compound  symmetry  functional  DOS within ~0.2 eV of E_F [states/eV per atom]
Bi₂La₂SSc₄  Cm, #8  BEEF-vdW  1.100